DFT results

r2SCAN+rVV10 predicts that ZrNbC2 (space group R-3m) has a magnetization M of 0.00 μ_B/atom.
r²SCAN predicts that the (101) surface of LiDy2Ir2 (space group Immm) has an electron work function of 2.66 eV.
r²SCAN gives the (001) surface of Rb2AgIn7 (space group P4mm) a surface energy of 0.45 J/m².
r2SCAN+rVV10 predicts that the (211) surface of Hf2NbGe2 (space group P4/mbm) has an electron work function of 4.16 eV.
HSE predicts that Zn2GaPN4 (space group No. 31) has a calculated band gap of 3.65 eV.
the study of adsorption in HSE06+D4 (starting from r2SCAN's structures) gives the (0 0 1) face of NbW (space group No. 65) a HSE06-D4 adsorption energy of CO of -2.71 eV.
a fit to the RPA's screening (on r2SCAN's bands) predicts that Ca4Mg3H14 (space group No. 189) has a reciprocal screening length of 1.23 Å⁻¹.
r²SCAN gives CeCo4B (space group No. 191) a formation energy per atom of -0.19 eV/atom.
r²SCAN predicts that CsPtGe (space group No. 64) has a volume of 32.9 A^3/atom.
r2SCANh gives Cu4ScAl3(SO4)8 (space group C2/m) a ρ of 3.07 g/cm^3 and an energy above the convex hull of competing phases of 48 meV per atom.
r2SCAN+rVV10 predicts that pentasulfur hexanitride (space group No. 15) has a volume of 15.4 A^3/atom.
r2SCAN+rVV10 gives ZrNb2Te6 (space group C2/m) a magnetization M of 0.00 μ_B/atom.
r²SCAN predicts that the (211) surface of RbCdAuS2 (space group Pcca) has a surface energy of 0.38 J/m².
r²SCAN gives ErMn2O5 (space group No. 55) (remark: 4f moments left out) a magnetization M of 0.00 μ_B/atom.
RPBE gives the (1 0 0) face of Ca2Pt9Ge3 (space group No. 15) (remark: on (100), with the saddle 1.21 eV below the gas) an E_a(O2(g) dissociative adsorption, RPBE) of 0.00 eV.
r2SCAN+rVV10 gives KCuZrS3 (space group No. 63) a volume of 21.1 A^3/atom.
r2SCAN+rVV10 predicts that YZr4N4 (space group No. 87) has a magnetization M of 0.00 μ_B/atom.
RPBE gives the (2 1 0) face of HfMoSi (space group No. 62) an adsorption energy of atomic nitrogen at the GGA-RPBE level of -1.58 eV.
HSEsol gives CuTi16Sn3O40 (space group No. 1) a calculated band gap of 1.66 eV.
HSEsol predicts that Al32Si15CTe16 (space group No. 81) has a formation energy per atom of -0.19 eV/atom.
an optimally tuned hybrid (PBE-based) predicts that BaCu2Se2 (space group No. 62) has an optimally tuned α_SR of 31.7 % and a spatial spread of the Wannier orbital on which the hybrid functional is tuned of 2.78 Å².
GW (G₀W₀@HSE06) predicts that AgCd2GaO4 (space group No. 121) (start: HSE06) has a calculated band gap of 1.70 eV.
HSE predicts that In7AlSb8 (space group No. 216) has a calculated E_g^SOC of 0.34 eV.
r²SCAN gives the (103) surface of Fe2Co3 (space group I4/mmm) a surface energy of 2.92 J/m².